First-principles data

With DFT (r2SCAN), we obtain for orthorhombic PtGe₂ in Pnnm, no. 58 (under uniaxial strain of +1.2% in the [001] direction) a lowest zone-center optical phonon frequency (negative if imaginary) of 80.51 cm^-1.
Calculations on cubic TiMnRhGe in F4̄3m, no. 216 ((001) biaxial strain, ε = -0.8%) with MACE-MPA-0 (machine-learned potential) yield a lowest zone-center optical phonon frequency (negative if imaginary) of 186.9 cm^-1.
Calculations on trigonal Ta₂W₇ in P3̄m1, no. 164 with EAM (force field) yield a lowest zone-center optical phonon frequency (negative if imaginary) of 99.14 cm^-1.
With MEAM (force field), we obtain for hcp Fe in P6₃/mmc, no. 194 (+1.5% shear, axes [0001] and [11̄00]) a lowest zone-center optical phonon frequency (negative if imaginary) of 126.7 cm^-1.
Calculations on hexagonal Ti₆SiSn₂ in P6̄2m, no. 189 with PET-MAD-S 1.6 (machine-learned potential) yield a lowest zone-center optical phonon frequency (negative if imaginary) of 110.5 cm^-1.
With BEEF-vdW, we obtain for stannite-type Ag₂ZnSnS₄ a lowest zone-center optical phonon frequency (negative if imaginary) of 42.04 cm^-1.
Calculations on hexagonal PF₅ in P6₃/mmc, no. 194 with HSE06+D3 yield a lowest zone-center optical phonon frequency (negative if imaginary) of 39.02 cm^-1.
Calculations on Mg2Zn3Se2Te3 in R3m with PET-MAD-S 1.6 (machine-learned potential) yield a lowest zone-center optical phonon frequency (negative if imaginary) of 30.04 cm^-1, a lattice thermal conductivity (κxx + κyy + κzz)/3 at 300 K of 8.902 W/m·K, an in-plane (⊥ c) lattice thermal conductivity at 300 K of 10.15 W/m·K and a mean κ_lat of the monoisotopic crystal at T = 300 K of 9.282 W/m·K.